DFT results

## LaFe2AsN in Cmcm
r2SCAN results
log moment slope with log volume: 0.75
hydrostatic bulk modulus: 122 GPa

## Ca2HfRuO6 in P21/c
r2SCAN results
mean Bader basin volume (Ca): 11.5 Å³
mean Bader basin volume (Hf): 9.8 Å³
mean Bader basin volume (Ru): 10.6 Å³
mean Bader basin volume (O): 12.8 Å³